Simulation summary

An O atom (bonded to 1 Ga and 3 Zn; 3.33 Å from the defect) at interstitial H (charge +1; as a hydroxyl; nearest metals Ga at 2.2 Å, Ga at 2.4 Å, Zn at 2.5 Å, Zn at 2.7 Å and Zn at 2.9 Å) in amorphous gallium zinc oxide with an atomic Ga:Zn ratio of 1:2 was studied in HSE06 on r2SCAN geometries (remark: such values missed their lab check; a learned potential made the glass), where its ¹⁷O NMR quadrupolar coupling parameter C_Q equals -3.09 MHz.
the reaction SiCl4* → SiCl3* + Cl* on Si-terminated CoSi2(111) precovered with 9.0 Cl per nm² (A = 1.12 nm²) was studied in optB88-vdW//rev-vdW-DF2 (remark: the same calculation in rev-vdW-DF2 missed its lab check on clean surfaces' barriers; the barrier may be too high, as the path starts above the reactants' lowest state; the saddle has no imaginary mode on a rigid slab; the surface itself rearranges; the layer rearranges into a higher form than its reference, and a lower one may exist; may include a further rebuilding of the surface; the saddle is mainly another motion than the bond's breaking), where its ETS relative to the gas-phase reactant equals 2.45 eV and its coverage-induced shift of the transition-state energy from its clean-surface value, both relative to the gas phase equals 1.83 eV.
Within HSE06 on r2SCAN geometries, a knocked-on arsenic atom in InGaAs2 (CuAu-ordered zinc blende structure, bonded to 2 Ga and 2 In, 144-atom cell at 0 K, kicked along [1 -0.15 -0.7], 42° from pointing at a bonded neighbour, on a line that passes 1.1 Å from the As atom 4.2 Å ahead, one trajectory after a recoil of 15.7 eV) (remark: not checked against measurements) is found to have a trajectory's peak potential energy above that of the defect-free crystal of 12.56 eV.
Within LDA on PBEsol geometries, non-crystalline Ru45W30C25 (amorphized by a melt-quench cycle) (remark: some light atoms bonded to each other; a learned potential made the glass) is found to have a total DOS per atom at the Fermi energy of 0.66 states/(eV atom).
AlSb (F-43m) with Be replacing 3.12% of the Al atoms (5.4×10²⁰ cm⁻³) (periodic dopants (q = 0), undoped r2SCAN+rVV10 cell) was studied in r2SCAN meta-GGA (remark: the same calculation in HSE06 missed its lab check), where its SOC correction to m*_opt for the undoped host with rigid bands filled to the same hole density equals 23 %.
the reaction Ti(CH3)(NH2)Cp2* + H* → Ti(NH2)Cp2* + CH4* on N/Ti-terminated TiN(100) was studied in harmonic transition-state theory on optB88-vdW//rev-vdW-DF2 (remark: the same calculation in rev-vdW-DF2 missed its lab check on barriers), where its log10 of the forward rate constant in s⁻¹ at 200 °C, per site at unit coverages equals 2.2, its log10 of the forward rate constant in s⁻¹ at 300 °C, per site at unit coverages equals 4.1, its log10 of the forward rate constant in s⁻¹ at 400 °C, per site at unit coverages equals 5.4 and its 300 °C reverse rate constant per site at unit coverages, log10(k/s⁻¹) equals -10.6.
Within r2SCAN-D4//ωB97X-D3(BJ), gaseous Co(CO)(NO)(PMe3) (name: carbonyl(nitrosyl)(trimethylphosphine)cobalt) (remark: not checked against measurements) is found to have a vertical ionization potential of 6.90 eV, an AIE of 6.75 eV, a vertical electron affinity (VEA) of 0.74 eV, an adiabatic electron affinity of 1.14 eV and a VDE (anion) of 1.52 eV.
the reaction (1/2) Mo2Cl10(cr) → MoCl5(g) (molecular solid, P21/c, 4 f.u. per primitive cell) was studied in rev-vdW-DF2 (remark: this method missed its lab check on differences between like compounds; the crystal's electronic state is unsure; this functional's sublimation energies depend on the pseudopotentials), where its energy of sublimation in the static-lattice approximation equals 99.6 kJ/mol and its ΔH_subl at T = 298 K equals 94.9 kJ/mol.
Sr on In's site in ZnInGaO4 (space group R3m) (ordered model, charge -1, no free-carrier scattering, 1e20 defects/cm³, averaged over directions) was studied in PBEsol (partly with r2SCAN force constants) + T-matrix and Boltzmann transport (remark: the same calculation in r2SCAN missed its lab check on dopants that give free carriers; the real, disordered material conducts heat much less well), where its κL (300 K, defect mass perturbation only) equals 22.5 W m⁻¹ K⁻¹.
Within RPBE//rev-vdW-DF2, HI on Mo(110) at an initial Cp coverage of 2.3 nm⁻² (A = 1.75 nm²) (remark: the same calculation in rev-vdW-DF2 missed its lab check on clean surfaces) is found to have a ΔE_ads (negative for stable adsorption) of 0.01 eV.
The reaction In(OH)2* + F* → In vacancy + InF(OH)2(g) at a top In atom (originally bonded to 3 O and 3 F) on fluorinated (111)-oriented slab of bixbyite In2O3 with 3.4 × 10¹⁴ fluorine atoms per cm² (cell area 1.78 nm²) was studied in HSE06-D3(BJ)//r2SCAN+rVV10 (remark: not checked against measurements), where its desorption energy (E_des) of the etch product equals 6.38 eV.
Within r2SCAN on HSE06 geometries, the complex formed by aluminum incorporated on the lanthanum sublattice and germanium incorporated on the lanthanum sublattice (AlLa–GeLa) in hexagonal La2O3 (space group P-3m1) (charge 0, spin 1/2, about C1 symmetry, nucleus: Ge with 3 O at 1.80 to 1.83 Å, part of the defect and with the most spin) (remark: this charge is never the stable one) is found to have a ⁷³Ge quadrupolar coupling constant of -13.9 MHz and a local spin population from Voronoi analysis of 0.491 electrons.
Zr–O bond cleavage in Zr(OH)F2-OZr(OH)3 (a cluster model of ZrO2) by HCl in aqueous solution (extra explicit H2O: 3, etchant: 1 mol/L, preassociated, pathway: metal binds incoming ligand first) was studied in r2SCAN-D4/SMD//B3LYP-D4 (remark: this method missed its lab check; the change with temperature is unreliable; the metal has fewer neighbors than in many solids, so may react far more easily than its film; the metal may hold too few waters; ωB97M-V's barriers on metals are below measured ones; forms with a further bridge, which can be much lower, were left out), where its decadic logarithm of the Eyring–Polanyi rate per bond in s⁻¹ at 80 °C with the pre-formed etchant complex at 1 mol dm⁻³ equals 5.7.
An O atom (of a hydroxyl; neighbours Zn at 2.01 Å (which has 4 O), Zn at 2.01 Å (5 O), Zn at 2.04 Å (4 O); H at 0.971 Å; 0.97 Å from the defect) at interstitial H (charge +1; as a hydroxyl; nearest metals Zn at 2.2 Å, Zn at 2.3 Å, Zn at 2.5 Å, Zn at 2.7 Å and Zn at 2.7 Å) in amorphous indium zinc oxide with an atomic In:Zn ratio of 1:3 (broadening = 1 eV, energy calibrated to expt. ZnO peak) was studied in LAK with a full core hole on r2SCAN geometries (remark: such values missed their lab check; a learned potential made the glass), where its photon energy at which the O K-edge absorption cross section first reaches 0.25 Mb equals 533.73 eV, its E_centroid (O K-edge XAS, 528–548 eV) equals 539.65 eV, its X-ray absorption peak energy Ep (O K edge, 1st of 2 peaks) equals 535.9 eV and its position of the 2nd of 2 oxygen K-edge absorption peaks equals 545.6 eV.
Tungsten incorporated on the germanium sublattice (WGe) in rutile GeO2 (space group P4_2/mnm) (q = +2) was studied in r2SCAN meta-GGA, where its smallest eigenvalue of the on-site force-constant matrix of W equals 28.2 eV/Å², its intermediate principal on-site spring constant k_mid of tungsten equals 38.2 eV/Å² and its W self-force constant along the stiffest principal axis equals 51.4 eV/Å².
The reaction O(surface) + 1/2 S2(g) → S(surface) + 1/2 O2(g) on initially bare α-Al2O3(1-102), after replacing 1.6 O per nm² by S (cell area 1.22 nm²) was studied in rev-vdW-DF2//r2SCAN+rVV10 (remark: not checked against measurements), where its average reaction energy from zero to this coverage equals 2.28 eV.